Calculated properties

Si3Ge (P-4m2) with C on 1.56% of the Ge sites (1.9×10²⁰ cm⁻³), ordered alloy, periodic array of neutral dopants, at the undoped r2SCAN lattice, no spin-orbit coupling
functional: TASK on r2SCAN geometries
remark: not checked against measurements
energy of the conduction valley at 0.33 of the way from Γ to Z relative to the band edge (undoped host): 0.254 eV
change on doping in the energy of the conduction valley at 0.33 of the way from Γ to Z relative to the band edge: -0.009 eV